Calculated properties

HSE06 on r2SCAN geometries predicts that an O atom (bonded to 2 In and 1 Zn; 3.02 Å from the defect) at interstitial H (charge -1; as a hydroxyl; nearest metals Ga at 2.5 Å, In at 2.6 Å, Zn at 2.8 Å, Zn at 2.9 Å and In at 3.1 Å) in amorphous InGaZnO₄ (a-InGaZnO₄) (remark: such values missed their lab check; a learned potential made the glass; it may ionize in a larger cell; metals trap two of the electrons, and in HSE06 such forms are almost never as stable as charge +1) has a ¹⁷O QCC (C_Q) of 4.41 MHz.